Computed values

Within PBEsol, body-centered cubic vanadium (uniaxial strain ε = +0.5% along [001]) is found to have a DOS near E_F (about ±0.2 eV) of 1.710 states/eV per atom, an average v_F of 4.091 10⁵ m/s, a directionally averaged bare plasma frequency of 8.402 eV, an intraband plasma energy for polarisation parallel to the basal plane of 8.419 eV, a c-axis Drude plasma frequency of 8.368 eV and a direction-averaged ρλ of 3.383 10⁻¹⁶ Ω m². As measured, unstrained V (Im-3m) has a plasma energy of 5.29 eV (from infrared Drude fit, optical).